[r²SCAN ΔSCF on r²SCAN+rVV10 geometries] amorphous Al2O3 with 7.2 OH groups/nm², Cl atom (bonded to Zr; one of 3 alike) of intact adsorbed ZrCl4, coverage 0.90 × 10¹⁴ cm⁻² (remark: not checked against measurements; one small patch, and a learned potential made the glass; the surface is metastable, as it has a lower form; a bond of the surface opens): Cl 2p3/2 binding energy minus that of Cl bonded to Zr in gaseous ZrCl4 = -2.95 eV, initial-state contribution to the Cl 2p3/2 core-level shift relative to Cl bonded to Zr in gas-phase ZrCl4 = -2.06 eV, final-state effect on the Cl 2p3/2 core-electron binding energy shift from Cl bonded to Zr in gaseous ZrCl4 = -0.89 eV
[r²SCAN ΔSCF on r²SCAN+rVV10 geometries] amorphous Si3N4 (NH2: 4.3 nm⁻², NH: 4.3 nm⁻²), Cl atom (bonded to Cl, and to N of the surface) of intact adsorbed Cl2, coverage 0.86 × 10¹⁴ cm⁻² (remark: not checked against measurements; one small patch, and a learned potential made the glass; the surface is metastable, as it has a lower form; less sure, as electrons probably drifted into a level that the hole pulls down): Cl 2p3/2 core-level shift (CLS) from Cl bonded to Cl in the free Cl2 molecule = -4.25 eV, final-state contribution ΔE_final to the Cl 2p3/2 BE shift from Cl bonded to a neighboring Cl in gaseous Cl2 = -2.44 eV
[PBEsol ΔSCF on r²SCAN+rVV10 geometries] pristine Mo(110), Cl atom (in Cl2Ti; bonded to Ti, and to 3 Mo of the surface) of the adsorbed product of the step TiCl3* → TiCl2* + Cl* (earlier: TiCl4 dissociates at its bond to Cl), coverage 0.89 × 10¹⁴ cm⁻² (remark: not checked against measurements; the product may have lower forms): Cl 2p3/2 binding energy shift relative to Cl bonded to Ti in gas-phase TiCl4 (work function of the adsorbate-free surface added) = -1.40 eV
[r²SCAN ΔSCF on r²SCAN+rVV10 geometries] pristine Cu(111), Cl atom (bonded to 3 Cu of the surface) of reacted Al2Cl6 (split into Al2Cl5 (on Cu) and Cl (on Cu)), coverage 1.14 × 10¹⁴ cm⁻² (remark: not checked against measurements; other products may be lower): Cl 2p3/2 BE shift from Cl with 2 bonded Al neighbors in Al2Cl6 vapor (WF of the adsorbate-free surface added) = -4.44 eV, initial-state contribution to ΔCEBE(Cl 2p3/2) w.r.t. Cl bonded to 2 Al in an isolated Al2Cl6 molecule, with the work function φ of the adsorbate-free slab added = -1.39 eV, core-hole screening part of ΔEB(Cl 2p3/2) relative to Cl coordinated by 2 Al in Al2Cl6(g), with the adsorbate-free work function Φ added = -3.05 eV